Calculated properties

bixbyite Y<sub>2</sub>O<sub>3</sub>, aluminum substituting for yttrium adjacent to zirconium substituting for yttrium (AlY–ZrY), charge 0, spin 1/2, on the Y site with 6 O at a mean 2.28 Å and the Y site with 6 O at a mean 2.28 Å, about C1 symmetry, nucleus: Y with 6 O at 2.26 to 2.34 Å, 3.85 Å from the atom with the most spin | r2SCAN on HSE06 geometries | net spin on the atom (in its Voronoi cell): 0.086 electrons